HSE06 run on a regular Si-Si bond near the interface of SiO2 on relaxed Si0.25Ge0.75(001), 1.3 Å into the Si0.25Ge0.75 from interface 2, at a site bonded to 1 Ge + 2 O + 1 Si, Fermi level at the VBM of Si0.25Ge0.75 (remark: one site in one model; not checked against measurements) finished: formation energy from the neutral site as built (charge 0) = 0.00 eV
HSE06 run on regular Al atom (as a self-trapping site) near the interface of amorphous Al2O3 on amorphous InGa3Zn2O8, 1.8 Å into the amorphous Al2O3 from interface 1, at a site bonded to 4 O, Fermi level at the VBM of amorphous InGa3Zn2O8 (remark: one site in one model; not checked against measurements) finished: formation energy from the neutral site as built (charge 0) = 0.00 eV